Computed values

monoclinic Ba3AgZn3 (C2/m); DFT (r2SCAN); modulus of rigidity: 4.6 GPa; elastic modulus: 13.0 GPa; Poisson's ratio: 0.41; density: 5.21 g/cm3; bulk modulus: 22.6 GPa; universal anisotropy index A^U: 6.3
monoclinic C3H9AlCl3P (P21/m); r2SCAN+rVV10; C–H nearest-neighbor distance: 1.09 angstrom; C–P nearest-neighbor distance: 1.81 angstrom; Al–Cl nearest-neighbor distance: 2.14 angstrom
La4RuPd2 (C2/m); DFT (r2SCAN) (remark: metallic, and in good metals electrons carry most of the heat); B/G ratio: 3.00; longitudinal sound velocity: 3.16 km s⁻¹; sound velocity vT (shear mode): 1.52 km s⁻¹; Debye sound velocity vD: 1.71 km s⁻¹; characteristic Debye temperature Θ: 167 K; κL,min: 0.37 W/m·K
tetragonal FeAl3Si2 (I4cm); DFT (r2SCAN); electronic density of states at the Fermi level N(EF): 0.19 per eV per atom
Na2Cu2NpTe4 (P-1); r2SCAN+rVV10; average Bader charge of Na: 0.86 e; average Bader charge of Cu: 0.18 e; average Bader charge of Np: 1.65 e; average Bader charge of Te: -0.93 e
tetragonal TlAg2MnS4 (I-42m); DFT (r2SCAN); atomic volume: 23.2 Å³/atom
monoclinic PbPuO5 (C2/c); r2SCAN shifted to the HSE06 gap; n at 589 nm along the indicatrix axis 15° from the crystallographic c axis: 2.74; real part of the refractive index for E ∥ b at 589 nm: 2.88; principal refractive index at 589 nm (11° from a): 2.92
monoclinic SbTe2Se6 (C2/m); r2SCAN+rVV10; CIELAB lightness L*: 77; a* value: -1; yellowness (b*): -3; chroma C*: 3
monoclinic Na2PbUBr8 (P2/m); hybrid DFT (HSE06); calculated band gap: 2.25 eV
orthorhombic Nb5Ag (Cmmm); DFT (r2SCAN); shortest Nb–Nb distance: 2.78 angstrom; Nb–Ag nearest-neighbor distance: 2.89 angstrom
tetragonal CdBeO2 (I-42d); r2SCAN shifted to the HSE06 gap; refractive index at 589 nm (E ⊥ c): 2.06; refractive index along the c axis at 589 nm: 2.03
rhombohedral SrNiGe2 (R-3m); DFT (r2SCAN); imaginary part of the dielectric constant due to interband transitions at 3 eV: 8.9; imaginary part of the dielectric constant due to interband transitions at 5 eV: 9.4
monoclinic Zr6NbRh2 (C2/m); DFT (r2SCAN); imaginary part of the dielectric constant due to interband transitions at 0.5 eV: 112; imaginary part of the dielectric constant due to interband transitions at 0.75 eV: 69; imaginary part of the dielectric constant due to interband transitions at 1 eV: 50; imaginary part of the dielectric constant due to interband transitions at 1.25 eV: 40; imaginary part of the dielectric constant due to interband transitions at 1.5 eV: 36; imaginary part of the dielectric constant due to interband transitions at 2 eV: 24
tetragonal Sc2NbPd9 (P4/mmm); DFT (r2SCAN); abs(CQ) for Nb: 9.85 MHz; highest zero-field quadrupole resonance frequency of the Nb nuclei: 1.64 MHz
beta-YAl3 (R-3m); DFT (r2SCAN); N_4d(EF) of Y in states/(eV·Y atom): 0.43; N_3p(EF) of Al in states/(eV·Al atom): 0.21
Na2Ag2USe4 (C2/m); DFT (r2SCAN); calculated direct gap Eg^dir: 0.57 eV
monoclinic C4H9CuNO3 (P21/c); r2SCAN+rVV10; elastic stiffness constant C46: -1.2 GPa
orthorhombic RaPb3Se4 (Cmmm); r2SCAN+SOC; r2SCAN band gap with spin-orbit coupling: 0.41 eV
half-Heusler VCoSn (F-43m); DFT (r2SCAN); formation energy per atom: -0.09 eV per atom
Ba4LaSe5 (I4/mmm); r2SCAN+rVV10; Drude plasma frequency: 2.08 eV; RMS Fermi velocity: 4.84 ×10⁵ m/s; figure of merit ρ0λ: 57.3 ×10⁻¹⁶ Ω m²; ωp,min: 1.01 eV; maximum plasma energy ħω_p: 2.44 eV; best-axis ρλ: 42.4 ×10⁻¹⁶ Ω m²
cubic NiRuP (F-43m); DFT (r2SCAN); formation energy per atom: -0.59 eV per atom
TlBa2AcO5 (Cmc21); DFT (r2SCAN); atomic volume: 19.7 Å³/atom
orthorhombic V2RuIr5 (Amm2); DFT (r2SCAN); CIELAB lightness L*: 85; a* value: 0.00; yellowness (b*): -4; chroma C*: 4
Sc7Sb (Fm-3m); DFT (r2SCAN); formation energy per atom: -0.21 eV per atom